| formula | case | method | remark | result |
|---|---|---|---|---|
| hydroxylated MgO(111) (13.1 bridging OH/nm²) | Cl atom (bonded to Si; accepting 2 H bonds from O; Cl-Si 2.39 Å) of intact adsorbed SiH2Cl2, coverage 1.09 per nm² | HSE06 ΔSCF on r2SCAN+rVV10 geometries | its lab check passed, but had no case like this; at best metastable, as a reacted form is lower; a bond of the surface opens | BE(Cl 2p3/2) relative to E_vac of the surface prior to adsorption (single-line experimental calibration) 200.95 eV |
| a-SiO2/a-InGaZnO4 stack (model 2) | added Cl atom (bonded to 2 Zn at 2.22 to 2.33 Å and 1 In at 2.61 Å; 0.7 Å into the amorphous InGaZnO4 from the interface) at an O vacancy with added 2 Cl (charge 0; 1.9 Å into the amorphous InGaZnO4 from the interface) in a stack | r2SCAN ΔSCF on HSE06 geometries | atoms' shifts narrowly missed their lab check; one small model of the interface; includes a wider rearrangement of the stack | Cl 2p3/2 core level to amorphous InGaZnO4 VBM energy separation (calibrated to one measured peak) 198.32 eV |